According to r2SCAN+rVV10, C2H12BI3N2 (space group P21/m, monoclinic) has an electrons per atom (filled shells, N 2p) of 3.7, a band centre from the valence band top (filled shells, N 2p) of -7.11 eV, an electrons per atom (filled shells, I 5p) of 5.2 and a band centre from the valence band top (filled shells, I 5p) of -1.36 eV. At the r2SCAN+U level, Cs4MoF7 (cesium molybdenum fluoride) (space group C2/m, monoclinic) shows a mean Bader charge (Cs) of 0.91 e, a mean Bader charge (Mo) of 2.15 e and a mean Bader charge (F) of -0.83 e. According to DFT-r2SCAN, Ac3RuO8 (space group C2/m) has a mean Bader charge (Ac) of 2.30 e, a mean Bader charge (Ru) of 2.34 e and a mean Bader charge (O) of -1.16 e. According to DFT-r2SCAN, the La-Ni-Pt-Sn compound La2Ni3PtSn4 (space group P-4m2, tetragonal) has a density of 8.93 g/cm³. At the DFT-r2SCAN level, TiCo3B2 (titanium cobalt boride) (space group P6/mmm, hexagonal) shows a net moment of 0.00 μB/atom. At the DFT-r2SCAN level, Hf2Al3Ge3 (hafnium aluminum germanide) (space group P-4m2, tetragonal) shows an interband ε2 (3 eV) of 26 and an interband ε2 (5 eV) of 12. According to DFT-r2SCAN, PaIrSi2 (protactinium iridium silicide) (space group Cmcm, orthorhombic) has a volume of 17.7 Å³/atom. At the DFT-r2SCAN level, the Cr-Ni-Ru compound Cr2NiRu (space group P4/mmm, tetragonal) shows a unscreened plasma energy of free electrons of 5.78 eV, a least unscreened plasma energy over polarisations of 5.54 eV, a lowest plasmon of 11.69 eV, a sunlight absorbed by an opaque piece of 33 %, a daylight through a 10 nm film of 11 % and a width of hyperbolic range of 0.00 eV. According to DFT-r2SCAN, the Cr-Fe-Ga compound CrFe4Ga (space group Imma, orthorhombic) has a resistivity times mean free path along worst axis of 21.3 ×10⁻¹⁶ Ω m² and a spin polarisation of current of 54 %. At the DFT-r2SCAN level, Rh5PdIn6 (space group Cmmm) shows a plasma frequency of 4.78 eV, a rms Fermi velocity of 5.18 ×10⁵ m/s, a resistivity times mean free path of 13.0 ×10⁻¹⁶ Ω m², a lowest plasma frequency of 4.23 eV, a highest plasma frequency of 5.19 eV and a resistivity times mean free path along best axis of 10.3 ×10⁻¹⁶ Ω m². According to DFT-r2SCAN, the Zr-Pd-Au compound ZrPd5Au6 (space group Immm, orthorhombic) has a nearest neighbours (Pd–Au) of 2.80 Å and a nearest neighbours (Zr–Pd) of 2.80 Å. At the DFT-r2SCAN level, Ir2CuSn (space group Fm-3m) shows an electrons per atom (filled shells, Sn 5p) of 2.7 and a band centre from the Fermi level (filled shells, Sn 5p) of -4.97 eV. According to DFT-r2SCAN, FeNi6Rh (space group P-6m2) has a mean Bader charge (Fe) of 0.54 e, a mean Bader charge (Ni) of -0.04 e and a mean Bader charge (Rh) of -0.30 e. At the DFT-r2SCAN level, the V-Cr-Ir compound V3CrIr6 (space group P21/m, monoclinic) shows a states at the Fermi level per eV per atom of its element (V 3d) of 0.85, a states at the Fermi level per eV per atom of its element (Cr 3d) of 0.59 and a states at the Fermi level per eV per atom of its element (Ir 5d) of 0.41. At the DFT-r2SCAN level, the Cr-Pt compound CrPt5 (space group P-62m, hexagonal) shows a mean Bader charge (Cr) of 1.19 e and a mean Bader charge (Pt) of -0.24 e. According to DFT-r2SCAN, the Ca-Mg-Zn compound Ca5MgZn2 (space group I4/mcm, tetragonal) has a states at the Fermi level per eV per atom of its element (Ca 3d) of 0.77 and a states at the Fermi level per eV per atom of its element (Zn 3d) of 0.006. According to DFT-r2SCAN, the V-Pt-Al compound VPt6Al (space group P4/mmm, tetragonal) has a resistivity times mean free path along worst axis of 22.8 ×10⁻¹⁶ Ω m². At the r2SCAN+rVV10 level, Ba6AsPo2I3 (space group C2/m, monoclinic) shows an electrons per atom (filled shells, Ba 5p) of 6.0, a band centre from the Fermi level (filled shells, Ba 5p) of -15.00 eV, an electrons per atom (filled shells, As 4s) of 1.8, a band centre from the Fermi level (filled shells, As 4s) of -10.22 eV, an electrons per atom (filled shells, As 4p) of 5.0 and a band centre from the Fermi level (filled shells, As 4p) of -2.28 eV. According to DFT-r2SCAN, ScTiGe (scandium titanium germanide) (space group I4/mmm, tetragonal) has a magnetisation of 0.34 T and a spin polarisation at Fermi level of 42 %. At the DFT-HSE06 level, Tl2HgBe2F8 (space group R-3m) shows a theoretical band gap of 3.87 eV. According to r2SCAN+U, K2InPuO6 (space group Fm-3m) has a largest spin moment within a sphere of 1.25 μB. According to r2SCAN+rVV10, C4H10Sb (space group P-1, triclinic) has a hole mass (at 2° from a) of 0.093 m_e, a hole mass (at 8° from [011]) of 2.0 m_e and a hole mass (at 18° from [01−1]) of 44 m_e. At the r2SCAN+U level, Ni3Mn2W(PO4)6 (space group P1, triclinic) shows a magnetisation of 0.37 T. At the DFT-r2SCAN level, Nb2V4Si3C3 (space group C2/c, monoclinic) shows a mean Bader basin volume (Nb) of 12.6 Å³, a mean Bader basin volume (V) of 8.8 Å³, a mean Bader basin volume (Si) of 17.1 Å³ and a mean Bader basin volume (C) of 10.6 Å³.